Simulation summary

## SrY2Al2Ge2Te3 [R3m]
r²SCAN results
magnetic moment: 0.0 μB per atom

## Fe5Sn2B [I4/mcm]
r²SCAN results
magnetic moment: 1.6 μB per atom

## MoSeCl [F-43m]
r²SCAN+rVV10 results
magnetic moment: 0.0 μB per atom

## SrCaHf2O6 [Pmc21]
r²SCAN results
magnetic moment: 0.0 μB per atom

## Nb6As2S7 [Cm]
r²SCAN results
magnetic moment: 0.0 μB per atom

## Pt2ZnAl [I4/mmm]
r²SCAN results
magnetic moment: 0.0 μB per atom

## BaNiGeO [P4/nmm]
r²SCAN+rVV10 results
remark: the magnetic order is undecided
magnetic moment: 0.0 μB per atom

## Re3CoB3 [Cmcm]
r²SCAN results
magnetic moment: 0.0 μB per atom